Computed values

Q: What does transition-state theory on r²SCAN+rVV10 give for butanethiol adsorbed on Si(100)-(2×1), with one H on each dimer atom (1.18 nm² cell, gas at 10 Pa) (remark: not checked against measurements)?
A: The log10 of the equilibrium fractional coverage by the intact molecule, ignoring reactions (250 °C) is -9.8.

Q: What does ωB97M-V//r²SCAN+rVV10 give for adsorbed AsH3 on amorphous SiO2 at an OH coverage of 4.1 groups per nm² (not dissociated, surface concentration 0.69E14 cm-2) (remark: the same calculation in r2SCAN+rVV10 missed its lab check; one small patch, and a learned potential made the glass; the surface is metastable, as it has a lower form)?
A: The adsorption energy (negative if bound) is -0.43 eV.